crystal & theory & shortest distance to an Ag atom at the most stable adsorption site [Å] & adatom height at the lowest-energy site, relative to the outermost atom of the clean surface [Å] & atoms-in-molecules (AIM) charge at the lowest-energy site [e] & magnitude of the adatom's Hirshfeld magnetic moment (spin only) at the lowest-energy site [μB] \\
\hline
P adatom on Ag(100) & r2SCAN+rVV10 & 2.45 & 1.27 & -0.36 & 0.00 \\